Ir/Al(111) (single adatom, B step, triangular microfacet) was studied in DFT (PBEsol) (remark: the same calculation in r2SCAN+rVV10 missed its lab check on barriers; the adatom is metastable, as it's lower once it enters or rearranges the surface; it may sink or react before it hops), where its hop barrier on the terrace at the top of the step equals 0.247 eV, its energy barrier for hops parallel to the step, at its lower edge equals 0.482 eV, its step-edge crossing barrier for a downward hop, referenced to the adatom at the upper edge equals 0.505 eV, its saddle-point energy for hopping down the step relative to the terrace-diffusion saddle point equals 0.543 eV, its step-descent barrier by exchange, from the upper step edge equals 0.007 eV and its ΔEES for the exchange mechanism, ETS(descent) − ETS(terrace) equals 0.045 eV.

SiH₂I₂ adsorbate on a clean MgO(100) substrate (non-dissociative adsorption, θ = 0.71 nm⁻²) was studied in RPBE-D3//r2SCAN+rVV10 (remark: not checked against measurements), where its E_ads (negative for stable adsorption) equals -1.47 eV.

Within DFT (r2SCAN), Ga on Al's site next to a vacancy of O in alpha-Al2O3 [R-3c] (in its lowest form at each charge) (remark: not checked against measurements) is found to have a lowest eigenvalue of the elastic dipole tensor in charge state +2, with the Fermi level at the VBM (positive for lattice expansion) of 4.1 eV, an elastic dipole P_mid (intermediate eigenvalue, positive for outward expansion of the crystal), charge +2, EF = VBM of 5.3 eV and a largest eigenvalue of the defect force-dipole tensor at charge +2, with the Fermi level at the valence band edge (positive when the defect expands the lattice) of 20.7 eV.

An added F atom (bonded to 1 C at 1.39 Å; 0.4 Å into the amorphous SiO2 from the interface at the Si face (0001) of 4H-SiC) at a regular C-C bond with added 2 F (charge 0; 0.4 Å into the 4H-SiC from the interface at the Si face (0001) of 4H-SiC) in a stack of SiO₂/4H-SiC (polar faces, model 4) was studied in r2SCAN ΔSCF on HSE06 geometries (remark: atoms' shifts narrowly missed their lab check; one small model of the interface; a bond of the stack has broken; the named bond stays whole, and another breaks), where its F 1s core-electron binding energy (CEBE) from the 4H-SiC VBM, with one-line calibration to experiment equals 684.29 eV.

An O atom (bonded to 3 In; to 3 In and 1 Zn without the defect; 2.78 Å from the defect) at an O vacancy with one H 2.9 Å away (charge -1; as H on metal; the missing O was bonded to 3 In and 1 Zn; the metals nearest to the vacant site are In at 1.9 Å, In at 2.1 Å, Zn at 2.2 Å, In at 2.2 Å and In at 3.6 Å) in amorphous In-Ga-Zn-O (In:Ga:Zn = 4:1:1) was studied in HSE06 on r2SCAN geometries (remark: such values missed their lab check; a learned potential made the glass; it may ionize in a larger cell; metals trap two of the electrons, and in HSE06 such forms are almost never as stable as charge +1), where its ¹⁷O quadrupole coupling constant (C_Q) equals 4.78 MHz.

A surface N atom (bonded to 4 Ta, and to Al of the adsorbate; 0.3 Å above the adsorbate-free surface's top heavy atom) beside intact adsorbed AlMe2(OiPr) on bare cubic TaN(100), distorted (coverage 0.65 per nm²) was studied in RPBE ΔSCF on r2SCAN+rVV10 geometries (remark: its lab check passed, but had no case like this; the thin slab distorts; the surface is metastable, as it has a lower form; the slab is probably too thin, so it may be 0.4 eV off), where its binding energy of the N 1s photoemission line (zero at the Fermi level, calibrated using one measured line) equals 397.75 eV and its EB(N 1s) − EB(substrate N 1s) equals -0.70 eV.

an O vacancy near the interface of orthorhombic HfO2(100) on amorphous SiO2 (0.3 Å into the orthorhombic HfO2 from interface 1, at a site bonded to 2 Hf + 1 Si) was studied in hybrid DFT (HSE06) (remark: one site in one model), where its total spin moment in charge state -1 equals 1 μB, its shortest distance between neighbouring atoms across the vacancy, Si-Hf, charge state -1 equals 2.71 Å and its Hirshfeld spin population of the most spin-polarized atom, Si, charge state -1 equals 0.39 μB.

A surface N atom (bonded to 3 Si; 0.4 Å below the adsorbate-free surface's top heavy atom) beside reacted CF4 (split into CF2 (on N) and 2 × F (on Si)) on clean β-Si₃N₄(0001) slab (adsorbed at an areal density of 0.67/nm²) was studied in r2SCAN ΔSCF on r2SCAN+rVV10 geometries (remark: its lab check passed, but had no case like this; the surface is metastable, as it has a lower form; other products may be lower), where its N 1s binding energy (referenced to the vacuum level of the adsorbate-free surface, calibrated to one measured line) equals 403.48 eV, its EB(N 1s) − EB(substrate N 1s) equals 0.84 eV, its N 1s CLS in the initial-state approximation, relative to the substrate peak equals 0.91 eV and its screening component of the substrate-referenced nitrogen 1s binding-energy shift equals -0.07 eV.

H_i in a-Ga-Zn-O (Ga:Zn = 1:2) (mean over samples) was studied in r2SCAN + transition-state theory (remark: a learned potential made the glass; the activation energy is too high, to judge by measurements), where its log10 defect diffusivity (cm²/s), 100 °C, EF at conduction band minimum, trapping at q = -1 equals -18.2.

A complex of substitutional cadmium on the indium site and a phosphorus antisite on the indium site (Cd_In–P_In) in indium phosphide (InP) (charge -1, C1 symmetry, local vibrational mode: the highest of 10) was studied in HSE06 at r2SCAN's lattice, where its harmonic wavenumber for a supercell of 64 lattice sites with single-k-point sampling equals 428 cm⁻¹.

Within r2SCAN+rVV10, a zero-bias junction of w-Al₀.₆₇Sc₀.₃₃N(0001) with Ti-terminated TiN(111) on both sides (8 cation planes thick, ordered alloy with zigzag chains of the rarer cation, rock-salt TiN strained to fit the film, abrupt single-domain model, with Hf in place of all the outermost cations at its top interface, polarized away from the top interface) (remark: not checked against measurements; the electrode is strained by up to 5.6%) is found to have a Pz(mid-film structure) − Pz(layered hexagonal) at zero field of 112.1 μC/cm2, a mid-film electric displacement of 115.1 μC/cm2 and an out-of-plane strain at the film center relative to bulk with the same in-plane lattice parameters of 0.6 %.

the elementary step CCHCHC(O)CCHCHC* + * → CCHCHCO* + CCHCHC* on Pt(111) was studied in RPBE//rev-vdW-DF2 (remark: not checked against measurements), where its reaction energy E_rxn, non-interacting separate adsorbates equals -0.71 eV.

Within rev-vdW-DF2, *HCHO → *HCO + *H on Mo(110) predosed with iodine to 6.2 atoms nm⁻² (in-plane cell area 1.12 nm²) (remark: this method missed its lab check on clean surfaces' barriers; any barrier to entering the layer is left out) is found to have an ETS relative to the gas-phase reactant of -1.05 eV.

Within hybrid DFT (HSE06), substitutional gold on the hafnium site (Au_Hf) in HZO (HfZrO₄) [Pc] (polar orthorhombic phase, Hf and Zr in alternate (001) planes, charge 0, spin 1/2, about C1 symmetry, nucleus: Zr with 7 O at 2.02 to 2.26 Å, 2.13 Å from the atom with the most spin) (remark: hardly checked against measurements for such a metal; the isotropic part is numerically unsure by about 3 MHz; the isotropic part lacks core polarization) is found to have a ⁹¹Zr isotropic hyperfine coupling constant of 7.15 MHz.

Mn on Si's site in 4H-SiC [P63mc] (4H polytype, quasi-cubic (k) Si site, charge -1, 4 unpaired electrons, no free-carrier scattering, 1e20 defects/cm³, 300 K, relaxation-time approximation) was studied in PBEsol (partly with r2SCAN force constants) + T-matrix and Boltzmann transport (remark: the same calculation in r2SCAN missed its lab check on dopants that give free carriers; the defect's scattering is probably a little low; leaves out scattering by the defect's spin or reorientation; rough, as its electronic state depends on the k-points; rough, as an atom is too loosely held to be harmonic; sensitive to a small gap between the defect's levels), where its 50% accumulation frequency of the lattice thermal conductivity equals 5.1 THz and its phonon mean free path at 50% cumulative thermal conductivity equals 65 nm.

Within r2SCAN ΔSCF on r2SCAN+rVV10 geometries, a C atom (in C3NiO3; bonded to O and Ni; one of 3 alike) of the adsorbed product of the step Ni(CO)4 → Ni(CO)3* + CO* on bare Cu(111) (coverage 1.14 per nm²) (remark: its lab check passed, but had no case like this; the product may have lower forms) is found to have a binding energy of the C 1s photoemission line (zero at the Fermi level, calibrated using one measured line) of 286.10 eV.